Computed values

We ran r²SCAN+rVV10 on lead substituting for arsenic in orthorhombic As2 Cs1 K1 P1 (Fmmm) (1 in 12) and found that its computed energy of the lowest unoccupied state relative to the highest occupied state is 0.057 eV.
When a 2D form of monoclinic Hf1 Se8 Ti2 Zr1 (C2/m) (2 layers) is calculated with r²SCAN+rVV10, the ionization potential (IP) is 5.61 eV.
When a neutral hafnium vacancy defect (next to 3 Se and 3 Te) in a sheet of Hf2 Se4 Te2 Ti1 (27-atom cell) is calculated with DFT (LDA), the average DOS within approximately ±0.4 eV of the Fermi level is 0.256 states/eV per atom.
We ran DFT-HSE06 on Cu substituting for Zn in Y3Zn (P4/mmm) (1 in 8) and found that its ΔE_sub is 0.41 eV.
When lead substituting for tantalum in 1T-TaS₂ (5.56% Pb) is calculated with r²SCAN+D3(BJ), the unit-cell edge length a is 3.417 Å, the unit-cell edge length c is 5.880 Å, the avg. dopant–NN distance (6 neighbors) is 2.657 Å and the relative variation of the volume per atom is 2.435 %.
We ran DFT (LDA) on the (100) surface plane of tetragonal Co1 Pt1 Zr4 (I422) (9.7 Å film) and found that its WF is 2.46 eV.
We ran DFT-r2SCAN on the (100) surface plane of tetragonal Al2 Nb3 (P4/mbm) (7.0 Å film) and found that its surface formation energy is 2.62 J/m2.
We ran HISS on the (100) surface plane of orthorhombic Ag3 As1 S4 (Pmn2₁) (15.5 Å film) and found that its ionization potential (IP) is 6.76 eV.
We ran DFT-r2SCAN on monoclinic Co3 Ge4 (C2/m) and found that its average DOS within approximately ±0.4 eV of the Fermi level is 0.775 states/eV per atom.
When beryllium substituting for zinc in ilmenite ZnSnO₃ (1 in 8) is calculated with DFT-PBEsol, the ΔE_sub is -1.31 eV.
When silicon substituting for indium (site 1 of 3) in monoclinic As8 B2 Ga3 In3 (Pm) (1 in 6) is calculated with r²SCAN+D3(BJ)-ATM (remark: doubtful), the total spin magnetic moment of the cell is 0.408 μB and the largest on-site spin moment is 0.084 μB.
When a neutral hydrogen vacancy defect in rhombohedral Cl1 H1 Sc1 (R3̄m) (24-atom cell, from the pure elements) is calculated with r²SCAN+D3(BJ), the energy of formation is 1.06 eV.
When cubic I1 K1 (Fm3̄m) is calculated with DFT-r2SCAN, the bulk elastic modulus is 12 GPa. Experiment gives it a bulk modulus of 11.7 GPa (NaCl structure, 298 K, adiabatic).
We ran DFT-HSE06 on lead substituting for niobium in tetragonal Hf1 Mo1 Nb2 (P4/mmm) (1 in 16) and found that its ΔE_sub is 0.48 eV.
We ran DFT-PBEsol on the (110) surface plane of tetragonal K2 Ni1 O2 (I4/mmm) (5.5 Å film) and found that its CBM depth below vacuum is 2.87 eV.
When Zr substituting for Bi in CaBi2O4 (C2/m) (1 in 8) is calculated with DFT-HSE06 (remark: doubtful), the total spin magnetic moment of the cell is 0.000 μB and the largest on-site spin moment is 0.000 μB.